ScInO₃ (space group R32); DFT (PBEsol) (remark: doubtful); orientationally averaged effective hole mass (harmonic average) 1.380 m_0
YSc₆AlN₈ (space group C2/m), neutral nitrogen monovacancy (V_{N}) (next to 5 Sc and 1 Y), 32-atom cell, from the pure elements; DFT (PBE); energy of formation 3.37 eV